GGA-PBE gives tetragonal yttrium scandium indium nitride (YSc2InN4) (I-4m2, tetragonal) (remark: doubtful) a static permittivity of 83.0.
GGA-PBEsol gives orthorhombic Ge2N2O (Cmc21, orthorhombic) a static permittivity of 7.6.